r2SCAN+rVV10 gives the band of the O-H stretch of hydrogen-bonded OH bonded to two Hf (the lower in wavenumber of 2 such; one mode per cell) at the reacting site after the step O-H* + WF6 → O-WF5* + HF on (-111) facet of monoclinic HfO2 hydroxylated to 2.3 terminal and 2.3 bridging OH sites per nm² (cell area 1.3 nm²) (remark: such values missed their lab check in r2SCAN+rVV10; the product may have lower forms; rough for a hydrogen-bonded group) a Morse-corrected vibrational frequency of 3139 cm-1.
r2SCAN+rVV10 predicts that the band of the O-H stretch of hydrogen-bonded OH bonded to Si (the higher in wavenumber of 2 such; 2 modes per cell) at the reacting site after the step O-SiHCl2* + H2O → O-SiHCl(OH)* + HCl (earlier: SiHCl3 binds at O-H and loses Cl as HCl) on a-SiO2 terminated by OH at an areal density of 4.1 nm⁻² (cell area 1.5 nm²) (remark: such values missed their lab check in r2SCAN+rVV10; one small patch, and a learned potential made the glass; the product may have lower forms; rough for a hydrogen-bonded group) has a Morse-corrected vibrational frequency of 3238 cm-1.
r2SCAN+rVV10 predicts that the band of the O-H stretch of weakly hydrogen-bonded OH bonded to two Al (3 modes per cell) at the reacting site after the step O-H* + HfCl4 → O-HfCl3* + HCl on hydroxylated α-Al2O3(0001) (15.3 bridging OH/nm²) (cell area 1.4 nm²) (remark: such values missed their lab check in r2SCAN+rVV10; the product may have lower forms; rough for a hydrogen-bonded group) has a Morse-corrected vibrational frequency of 3517 cm-1.
r2SCAN+rVV10 predicts that the band of the antisymmetric N-H stretch of weakly hydrogen-bonded NH2 bonded to Si (5 modes per cell) at the reacting site before the step N-H* + Hf(NEtMe)4 → N-Hf(NEtMe)3* + HNEtMe on β-Si3N4(0001) with 6.0 NH2 and 6.0 NH per nm² (1.5 nm² cell) (remark: such values missed their lab check in r2SCAN+rVV10; rough for a hydrogen-bonded group) has a Morse-corrected vibrational frequency of 3441 cm-1.
r2SCAN+rVV10 gives the band of the O-H stretch of hydrogen-bonded OH2 bonded to Al (the 3rd highest in wavenumber of 6 such; one mode per cell) on (0001) surface of AlN with three quarters of the outermost aluminum atoms bonded to OH and the remainder to H2O (cell area 1.0 nm²) (remark: the slab has an unscreened polarization field; noisy force constants; rough for a hydrogen-bonded group) a Morse-corrected vibrational frequency of 2657 cm-1.
r2SCAN+rVV10 predicts that the band of the N-H stretch of hydrogen-bonded NH3 bonded to Ga (mixed with the N-H stretch of hydrogen-bonded NH2 bonded to Ga; the highest in wavenumber of 3 such; 3 modes per cell) on (0001) surface of GaN with three quarters of the outermost gallium atoms bonded to NH2 and the remainder to NH3 (cell area 1.0 nm²) (remark: the slab has an unscreened polarization field; rough for a hydrogen-bonded group) has a Morse-corrected vibrational frequency of 3166 cm-1.
r2SCAN+rVV10 gives the band of the O-H stretch of hydrogen-bonded OH bonded to Ta (one mode per cell) on a-Ta2O5 terminated by OH at an areal density of 4.7 nm⁻² (cell area 1.3 nm²) (remark: such values missed their lab check in r2SCAN+rVV10; one small patch, and a learned potential made the glass; rough for a hydrogen-bonded group) a Morse-corrected vibrational frequency of 3254 cm-1.